Simulation summary

| formula | symmetry | functional | in-plane (ab) electron effective mass [m0] | electron effective mass along c [m0] |
|---|---|---|---|---|
| AgIn2AsS2 | I-4m2 | r²SCAN+rVV10 | 0.061 | 0.097 |
| InBO$_2$ | #76 | DFT (r2SCAN) | 2.1 | 0.47 |